With LC-ωPBE-D3(BJ)/SMD//B3LYP-D4 with no outer waters, we obtain for the aqueous conversion of [La(C6H5O7)(OH)(H2O)5]⁻ (square antiprismatic, singlet, ligand bound by 2 carboxyl O, protonated at alcohol O) to [La(C6H5O7)(OH)(H2O)4]⁻ (dodecahedral, singlet, ligand bound by 1 alcohol OH and 2 carboxyl O, protonated at coordinated alcohol O) (balanced by liquid water; ligand, in any protonation state: citrate) (remark: not checked against measurements) a standard Gibbs free energy change at 25 °C of -15.1 kJ mol⁻¹.
With ωB97M-V/SMD//B3LYP-D4 with no outer waters, we obtain for the aqueous conversion of [Cu(C6H8N3O2)(H2O)4]⁺ (octahedral, doublet, ligand bound by 1 amine N and 1 ring N, protonated at ring N) to [Cu(C6H8N3O2)(H2O)3]⁺ (square pyramidal, doublet, ligand bound by 1 amine N and 1 ring N, protonated at ring N) (balanced by liquid water; ligand, in any protonation state: L-histidinate) (remark: not checked against measurements) a standard Gibbs free energy change at 25 °C of 5.3 kJ mol⁻¹.
With ωB97M-V/SMD//B3LYP-D4 with no outer waters, we obtain for the aqueous conversion of [Zr(C2H5O2)(OH)(H2O)5]²⁺ (distorted capped octahedral, singlet, ligand bound by 1 alcohol O, protonated at alcohol O) to [Zr(C2H5O2)(OH)(H2O)4]²⁺ (octahedral, singlet, ligand bound by 1 alcohol O, protonated at alcohol O) (balanced by liquid water; ligand, in any protonation state: ethylene glycol) (remark: not checked against measurements) a standard Gibbs free energy change at 25 °C of -1.6 kJ mol⁻¹.
Calculations on the aqueous conversion of [Y(NH2O)(H2O)6]²⁺ (distorted dodecahedral, singlet, ligand bound by 1 O on N and 1 amine N) to [Y(NH2OH)(OH)(H2O)6]²⁺ (dodecahedral, singlet, ligand bound by 1 O on N, protonated at amine N) (balanced by liquid water; ligand, in any protonation state: hydroxylamine) with LC-ωPBE-D3(BJ)/SMD//B3LYP-D4 with no outer waters (remark: not checked against measurements) yield a standard Gibbs free energy change at 25 °C of 10.5 kJ mol⁻¹.